Compound, Space group, System, Method, N(E) within ~0.2 eV of EF [states/eV per atom]
Y₃Ag₂Al, P4/mmm, "(110) surface, 7.5 Å film", SOGGA, 1.109